DFT results

| compound | space group | system | theory | remark | result | experiment |
|---|---|---|---|---|---|---|
| ZrGeO₄ | P2₁/c, #14 | - | GGA-PBEsol | - | density 5.738 g/cm³; mean distance to the nearest neighbour 1.924 Å; lattice constant a 5.524 Å; lattice constant b 4.657 Å; lattice constant c 5.492 Å; β of the conventional cell 111.0 ° | - |
| CuNiO₂ | Pmmm, #47 | - | GGA-PBE | - | density 6.824 g/cm³; mean distance to the nearest neighbour 2.108 Å; lattice constant a 2.978 Å; lattice constant b 2.985 Å; lattice constant c 4.223 Å; mean distance from the Cu site to its 6 nearest neighbours 2.109 Å | - |
| Mg₅ZnS₆ | Cmmm, #65 | - | GGA-PBEsol | - | density 3.067 g/cm³; mean distance to the nearest neighbour 2.558 Å; lattice constant a 5.156 Å; lattice constant b 15.45 Å; lattice constant c 5.155 Å; mean distance from the S site to its 6 nearest neighbours 2.577 Å | - |
| Hf | Fm-3m, #225 | - | GGA-PBEsol | - | density 13.69 g/cm³; mean distance to the nearest neighbour 3.128 Å; lattice constant a 4.424 Å; mean distance from the Hf site to its 12 nearest neighbours 3.128 Å | Hf (hcp, P63/mmc): density = 13.09 g/cm³ (293 K) |
| InAl₄AsSb₄ | R3m, #160 | - | GGA-PBE | - | density 4.340 g/cm³; mean distance to the nearest neighbour 2.655 Å; lattice constant a 4.392 Å; lattice constant c 53.91 Å; mean distance from the Al site to its 4 nearest neighbours 2.669 Å | - |
| perovskite KTaO₃ | - | - | GGA-PBEsol | - | density 7.006 g/cm³; mean distance to the nearest neighbour 2.160 Å; lattice constant a 3.990 Å; mean distance from the K site to its 4 nearest neighbours 2.821 Å | density = 7.012 g/cm³ (cubic perovskite), a = 3.99 Å (perovskite, cubic perovskite cell) |
| HfNbV₂O₈ | C2/m, #12 | spins alternating (110) planes | GGA-PBE | - | density 6.138 g/cm³; mean distance to the nearest neighbour 1.975 Å | - |
| La₄NiOS₆ | P6₃mc, #186 | - | GGA-PBE | - | density 5.186 g/cm³; mean distance to the nearest neighbour 2.517 Å; lattice constant a 9.458 Å; lattice constant c 6.800 Å; mean distance from the Ni site to its 3 nearest neighbours 2.460 Å | - |
| InGaAlAs₃ | P3m1, #156 | - | GGA-PBEsol | - | density 4.918 g/cm³; mean distance to the nearest neighbour 2.479 Å; lattice constant a 4.110 Å; lattice constant c 10.07 Å; mean distance from the As site to its 4 nearest neighbours 2.519 Å | - |
| La₂RuAlO₆ | P4/mmm, #123 | - | GGA-PBE | - | density 7.034 g/cm³; mean distance to the nearest neighbour 2.079 Å; lattice constant a 3.900 Å; lattice constant c 7.789 Å; mean distance from the Ru site to its 6 nearest neighbours 1.979 Å | - |
| LiCrOS | P3m1, #156 | - | GGA-PBEsol | not the ground state | density 3.720 g/cm³; mean distance to the nearest neighbour 2.193 Å; lattice constant a 3.123 Å; lattice constant c 5.654 Å; mean distance from the Cr site to its 7 nearest neighbours 2.234 Å | - |
| EuReSbBi | I4/mmm | - | GGA-PBEsol | - | density 11.55 g/cm³; mean distance to the nearest neighbour 2.940 Å; lattice constant a 4.284 Å; lattice constant c 20.95 Å; mean distance from the Eu site to its 12 nearest neighbours 3.319 Å | - |